Calculated properties

amorphous In-Ga-Zn-O (In:Ga:Zn = 1:2:1), Ga atom (with a share of the trapped electrons; neighbours O at 1.88, 1.97 and 2.03 Å; nearest metal Zn at 2.71 Å; 1.57 Å from the defect) at an O vacancy (charge 0; the missing O was bonded to 1 In, 1 Ga and 1 Zn; nearest metals Ga at 1.6 Å, Zn at 1.8 Å, In at 2.5 Å, Zn at 3.2 Å and Ga at 3.3 Å); DFT (r2SCAN) (remark: a learned potential made the glass); gain of s electrons in the atom's sphere (relative to the same atom without the defect) 0.13
BAs:Be (F-43m, [Be] = 1.1×10²¹ cm⁻³, 3.12% of the B sublattice), periodic array of neutral dopants, at the undoped r2SCAN lattice, no spin-orbit coupling; DFT (r2SCAN) (remark: not checked against measurements); Fermi level below the valence band edge 0.377 eV; Fermi level below the conduction band edge 1.690 eV
HfZrO4 (HZO) (space group Pc), Hf-site Ag (AgHf), polar orthorhombic phase, Hf and Zr in alternate (001) planes, charge +1, spin 1, about C1 symmetry, nucleus: O with 2 Hf at 2.09 to 2.13 Å, 1 O at 2.19 Å and 1 Zr at 2.20 Å, 6.3 Å from the atom with the most spin; PBEsol on HSE06 geometries (remark: a lower, rearranged state exists); isotropic ¹⁷O hyperfine coupling a -17.6 MHz; axial ¹⁷O hyperfine coupling b (A∥ = a + 2b) -26.2 MHz; quadrupole coupling eQVzz/h of ¹⁷O -4.33 MHz; net spin on the atom (in its Voronoi cell) 0.338 electrons
SiH2Cl adsorbed on Si-terminated CoSi2(111) precovered with 1.3 iPr-amd per nm², 1.49 nm² cell, iPr-amd: N,N'-diisopropylacetamidinate; optB88-vdW//rev-vdW-DF2 (remark: the same calculation in rev-vdW-DF2 missed its lab check on clean surfaces); formation energy (against SiH4(g), HCl(g) and H2(g)) -1.71 eV
CF2 adsorbed on AlN(10-10), with one NH2 on each top Al and one H on each top N, coverage 1.08 per nm², intact; r²SCAN+rVV10 (remark: not checked against measurements; at best metastable, as a reacted form is lower in r2SCAN+rVV10); adsorption energy (negative if bound) -1.20 eV
product complex of the gas-phase abstraction Ru(Me-amd)2(CO)2 + OH → Ru(CH3NC(CH2)NCH3)(Me-amd)(CO)2 + H2O, doublet; Me-amd: N,N'-dimethylacetamidinate; PW6B95-D3(BJ)//ωB97X-D3(BJ) (remark: not checked against measurements); enthalpy at 298 K relative to the separated reactants -114.5 kJ/mol
pristine (110) facet of Ta, ordered monolayer of the phosphonic acid C6H6F9O3P (R-PO(OH)2 → RPO3H* + ½ H2, R = 1H,1H,2H,2H-perfluorohexyl), 3.26 molecules per nm², 1 per cell; optB88-vdW on rev-vdW-DF2 geometries (remark: not checked against measurements; noisy by about 0.05 eV); work function of the uncoated surface 4.97 eV
NiAl (space group Pm-3m), Sc migration by the vacancy mechanism, on Ni's site, paired with a vacancy of Ni; optB86b-vdW on r²SCAN geometries (remark: not checked against measurements); solute-vacancy binding energy (positive if they attract) 0.19 eV
Re2Al (space group I4/mmm), native Al interstitial (Al_i); r²SCAN + transition-state theory with r²SCAN vibrations (remark: this method missed its lab check on diffusion in compounds; a lower path may exist); log10 of the defect's own diffusion coefficient in cm²/s at 300 °C (in the basal plane) -3.9
monoclinic ZrO2 (space group P21/c), Ti on Zr's site, charge -1, spin 1/2, about C1 symmetry, nucleus: O with 3 Zr at 2.13 to 2.25 Å and 1 Ti at 2.20 Å, 2.2 Å from the atom with the most spin; PBEsol on HSE06 geometries; isotropic ¹⁷O hyperfine coupling a 2.54 MHz; axial ¹⁷O hyperfine coupling b (A∥ = a + 2b) -1.54 MHz; quadrupole coupling eQVzz/h of ¹⁷O -0.62 MHz; net spin on the atom (in its Voronoi cell) 0.011 electrons
ZB gallium arsenide, Sn-H pair (Sn_Ga–H_i), charge +1, spin 1/2, about C3v symmetry, nucleus: Ga with 4 As at 2.45 to 2.47 Å, 4.09 Å from the atom with the most spin, mean of 3 alike; DD-PBE0 on HSE06 geometries (remark: this charge is never the stable one); net spin on the atom (in its Voronoi cell) 0.019 electrons
polar orthorhombic (Pca21) ZrO2 with Ba on 3.12% of the cation sites and W on 3.12% of the cation sites, stress-free, one quasi-random Zr30BaWO64 cell, uniform polarization reversal with the polar and spacer layers swapping roles; DFT (r2SCAN) (remark: the same calculation in r2SCAN+rVV10 missed its lab check; real films switch at far lower fields); intrinsic coercive field from the path's steepest slope (forward) 6.0 MV/cm; intrinsic coercive field from the path's steepest slope (backward) 6.4 MV/cm